Computed values

At the r2SCAN level, NiCoB<sub>2</sub> [Pmn2<sub>1</sub>] shows a lattice constant a of 2.968 Å, a lattice constant b of 5.383 Å, a lattice constant c of 3.879 Å, a density of 7.463 g/cm³ and a mean distance to the nearest neighbour of 1.943 Å.

At the HSE06 level, chalcopyrite GaAgSe<sub>2</sub> shows a lattice constant a of 6.028 Å, a lattice constant c of 11.07 Å, a density of 5.543 g/cm³, a mean distance to the nearest neighbour of 2.486 Å, a shortest distance from Ag to its first shell of neighbours of 2.666 Å and a longest distance from Ag to its first shell of neighbours of 2.666 Å. Measurements on GaAgSe2 (I-42d) find a = 5.985, c = 10.9 Å (chalcopyrite, 298 K) and a density of 5.7 g/cm³ (chalcopyrite, 298 K).